| compound | case | method | remark | result |
|---|---|---|---|---|
| amorphous InGaZnO_x (In/Ga/Zn molar ratio 5/1/6) | O atom (bonded to 1 In and 2 Zn; 2.84 Å from the defect) at an O vacancy (charge 0; the missing O was bonded to 4 In; nearest metals In at 1.5 Å, In at 2.1 Å, In at 2.2 Å, In at 2.6 Å and Zn at 3.7 Å) | HSE06 on r²SCAN geometries | such values missed their lab check; a learned potential made the glass | nuclear quadrupole coupling constant C_Q of ¹⁷O -6.01 MHz |
| reduced-density amorphous InGaZnO4 (ρ = 5.24 g cm⁻³) | O atom (bonded to 2 Ga and 1 Zn; 3.33 Å from the defect) at interstitial H (charge -1; as a hydroxyl; nearest metals Zn at 2.4 Å, Ga at 2.6 Å, In at 2.6 Å, In at 2.7 Å and Ga at 2.9 Å) | LAK on r²SCAN geometries | such values missed their lab check; a learned potential made the glass; metals trap two of the electrons, and in HSE06 such forms are almost never as stable as charge +1 | nuclear quadrupole coupling constant C_Q of ¹⁷O 4.57 MHz |
| amorphous Ga-Zn oxide (Ga:Zn = 1:5) | O atom (bonded to 1 Ga and 3 Zn; 2.93 Å from the defect) at an O vacancy (charge +2; the missing O was bonded to 1 Ga and 2 Zn; nearest metals Zn at 2.3 Å, Zn at 2.6 Å, Zn at 2.7 Å, Zn at 2.7 Å and Ga at 3.1 Å) | r2SCAN meta-GGA | such values missed their lab check; a learned potential made the glass; includes a lasting rearrangement of the glass | nuclear quadrupole coupling constant C_Q of ¹⁷O -2.97 MHz; electric-field-gradient (EFG) asymmetry η 0.64 |
| amorphous Ga2O3 | O atom (bonded to 3 Ga at 1.78 to 1.94 Å), defect-free, quenched sample 3 | r²SCAN with semicore states | such values missed their lab check; a learned potential made the glass | nuclear quadrupole coupling constant C_Q of ¹⁷O 6.15 MHz |
| amorphous In-Ga-Zn oxide (In:Ga:Zn = 2:1:1) | O atom (bonded to 3 In and 1 Ga at 1.85 to 2.58 Å), defect-free, quenched sample 7 | LAK on r²SCAN geometries | such values missed their lab check; a learned potential made the glass; the sign means little, as η is near 1 | nuclear quadrupole coupling constant C_Q of ¹⁷O 2.03 MHz |
| amorphous InGaZnO_x (In/Ga/Zn molar ratio 3/1/2) | O atom (bonded to 2 In and 1 Zn; to 2 In and 2 Zn without the defect; 2.75 Å from the defect) at interstitial H (charge +1; as a hydroxyl; nearest metals Zn at 2.3 Å, Zn at 2.4 Å, In at 2.6 Å, In at 2.6 Å and In at 2.8 Å) | LAK on r²SCAN geometries | such values missed their lab check; a learned potential made the glass | nuclear quadrupole coupling constant C_Q of ¹⁷O 3.85 MHz |
| amorphous InGaZnO_x (In/Ga/Zn molar ratio 1/1/2) | O atom (bonded to 1 In, 1 Ga and 1 Zn; 2.84 Å from the defect) at interstitial H (charge -1; as a hydroxyl; nearest metals Ga at 2.5 Å, Zn at 2.8 Å, In at 2.9 Å, Ga at 3.0 Å and Zn at 3.3 Å) | r2SCAN meta-GGA | such values missed their lab check; a learned potential made the glass; metals trap two of the electrons, and in HSE06 such forms are almost never as stable as charge +1; includes a lasting rearrangement of the glass | nuclear quadrupole coupling constant C_Q of ¹⁷O 4.30 MHz; electric-field-gradient (EFG) asymmetry η 0.72 |
| amorphous In-Zn oxide (In:Zn = 1:1) | O atom (bonded to 3 In and 1 Zn at 2.11 to 2.45 Å), defect-free, quenched sample 2 | r2SCAN meta-GGA | such values missed their lab check; a learned potential made the glass; the sign means little, as η is near 1 | nuclear quadrupole coupling constant C_Q of ¹⁷O 3.38 MHz; electric-field-gradient (EFG) asymmetry η 0.90 |
| amorphous InGaZnO_x (In/Ga/Zn molar ratio 2/1/3) | O atom (bonded to 3 In; to 4 In without the defect; 3.79 Å from the defect) at interstitial H (charge -1; as a hydroxyl; nearest metals Ga at 2.4 Å, Zn at 2.5 Å, Zn at 2.5 Å, In at 2.5 Å and Zn at 2.6 Å) | r2SCAN meta-GGA | such values missed their lab check; a learned potential made the glass; it may ionize in a larger cell; metals trap two of the electrons, and in HSE06 such forms are almost never as stable as charge +1; includes a lasting rearrangement of the glass | nuclear quadrupole coupling constant C_Q of ¹⁷O 3.63 MHz; electric-field-gradient (EFG) asymmetry η 0.01 |
| amorphous InGaZnO_x (In/Ga/Zn molar ratio 1/4/1) | O atom (bonded to 2 Ga and 2 Zn at 1.88 to 2.07 Å), defect-free, quenched sample 2 | HSE06 on r²SCAN geometries | such values missed their lab check; a learned potential made the glass | nuclear quadrupole coupling constant C_Q of ¹⁷O -3.06 MHz |
| amorphous Ga-Zn oxide (Ga:Zn = 1:2) | O atom (bonded to 4 Zn; 3.35 Å from the defect) at an O vacancy holding one H (charge +1; as H on metal; the missing O was bonded to 1 Ga and 3 Zn; nearest metals Ga at 1.8 Å, Zn at 1.9 Å, Zn at 2.4 Å, Zn at 3.0 Å and Zn at 3.2 Å) | r2SCAN meta-GGA | such values missed their lab check; a learned potential made the glass | nuclear quadrupole coupling constant C_Q of ¹⁷O 3.48 MHz; electric-field-gradient (EFG) asymmetry η 0.49 |
| amorphous InZnO_x (In/Zn = 1/3) | O atom (bonded to 1 In and 2 Zn; 2.90 Å from the defect) at an O vacancy holding one H (charge +1; as H on metal; the missing O was bonded to 1 In and 3 Zn; nearest metals Zn at 2.0 Å, Zn at 2.0 Å, In at 2.4 Å, Zn at 2.4 Å and Zn at 3.2 Å) | LAK on r²SCAN geometries | such values missed their lab check; a learned potential made the glass | nuclear quadrupole coupling constant C_Q of ¹⁷O 3.60 MHz |
| amorphous In-Ga-Zn oxide (In:Ga:Zn = 4:2:3) | O atom (bonded to 1 In, 2 Ga and 1 Zn; 2.90 Å from the defect) at an O vacancy holding one H (charge -1; as H on metal; the missing O was bonded to 3 In; nearest metals In at 1.7 Å, In at 2.1 Å, In at 2.3 Å, Ga at 3.0 Å and Zn at 3.1 Å) | HSE06 on r²SCAN geometries | such values missed their lab check; a learned potential made the glass; it may ionize in a larger cell; metals trap two of the electrons, and in HSE06 such forms are almost never as stable as charge +1 | nuclear quadrupole coupling constant C_Q of ¹⁷O 3.28 MHz |
| amorphous InGaZnO_x (In/Ga/Zn molar ratio 1/2/1) | O atom (bonded to 2 In, 1 Ga and 1 Zn at 1.90 to 2.47 Å), defect-free, quenched sample 3 | LAK on r²SCAN geometries | such values missed their lab check; a learned potential made the glass | nuclear quadrupole coupling constant C_Q of ¹⁷O 2.16 MHz |
| amorphous InZnO_x (In/Zn = 2/1) | O atom (bonded to 1 In and 3 Zn at 1.97 to 2.06 Å), defect-free, quenched sample 1 | HSE06 on r²SCAN geometries | such values missed their lab check; a learned potential made the glass; the sign means little, as η is near 1 | nuclear quadrupole coupling constant C_Q of ¹⁷O -0.99 MHz |
| amorphous InGaZnO_x (In/Ga/Zn molar ratio 3/1/1) | O atom (bonded to 3 In and 1 Ga; 3.48 Å from the defect) at an O vacancy holding one H (charge -1; as H on metal; the missing O was bonded to 3 In and 1 Ga; nearest metals Ga at 1.4 Å, In at 2.0 Å, In at 2.5 Å, In at 3.6 Å and Ga at 3.9 Å) | HSE06 on r²SCAN geometries | such values missed their lab check; a learned potential made the glass; metals trap two of the electrons, and in HSE06 such forms are almost never as stable as charge +1 | nuclear quadrupole coupling constant C_Q of ¹⁷O 2.00 MHz |
| amorphous InGaZnO_x (In/Ga/Zn molar ratio 1/3/2) | O atom (bonded to 1 In and 2 Ga at 1.86 to 2.13 Å), defect-free, quenched sample 3 | LAK on r²SCAN geometries | such values missed their lab check; a learned potential made the glass | nuclear quadrupole coupling constant C_Q of ¹⁷O 3.26 MHz |
| amorphous InGaZnO_x (In/Ga/Zn molar ratio 1/3/6) | O atom (bonded to 1 In, 1 Ga and 1 Zn; 3.81 Å from the defect) at interstitial H (charge -1; as H on metal; nearest metals Ga at 1.6 Å, In at 2.4 Å, Zn at 2.9 Å, Ga at 2.9 Å and Ga at 3.0 Å) | HSE06 on r²SCAN geometries | such values missed their lab check; a learned potential made the glass; usually not the lowest form at this charge | nuclear quadrupole coupling constant C_Q of ¹⁷O 4.73 MHz |
| amorphous GaZnO_x (Ga/Zn = 1/1) | O atom (neighbours Ga at 1.88 Å (which has 3 O), Ga at 1.92 Å (5 O), Zn at 1.99 Å (4 O); 1.79 Å from the defect) at an O vacancy holding one H (charge -1; as H on metal; the missing O was bonded to 2 Ga and 2 Zn; nearest metals Ga at 1.3 Å, Zn at 1.8 Å, Zn at 2.1 Å, Zn at 3.2 Å and Zn at 3.4 Å) | HSE06 on r²SCAN geometries | such values missed their lab check; a learned potential made the glass; metals trap two of the electrons, and in HSE06 such forms are almost never as stable as charge +1; the sign means little, as η is near 1 | nuclear quadrupole coupling constant C_Q of ¹⁷O 4.42 MHz; electric-field-gradient (EFG) asymmetry η 0.91 |
| amorphous InGaZnO_x (In/Ga/Zn molar ratio 1/1/4) | O atom (bonded to 1 In, 1 Ga and 2 Zn; 3.20 Å from the defect) at an O vacancy holding one H (charge +1; as H on metal; the missing O was bonded to 1 In, 1 Ga and 1 Zn; nearest metals In at 1.8 Å, Zn at 2.5 Å, Ga at 2.6 Å, In at 3.2 Å and Zn at 3.4 Å) | HSE06 on r²SCAN geometries | such values missed their lab check; a learned potential made the glass | nuclear quadrupole coupling constant C_Q of ¹⁷O 2.26 MHz |
| amorphous InGaZnO_x (In/Ga/Zn molar ratio 2/2/1) | O atom (bonded to 1 In and 2 Ga; 3.97 Å from the defect) at interstitial H (charge -1; as H on metal; nearest metals Zn at 1.7 Å, Ga at 1.7 Å, Ga at 3.1 Å, Ga at 3.4 Å and Zn at 3.5 Å) | HSE06 on r²SCAN geometries | such values missed their lab check; a learned potential made the glass; usually not the lowest form at this charge | nuclear quadrupole coupling constant C_Q of ¹⁷O 5.75 MHz |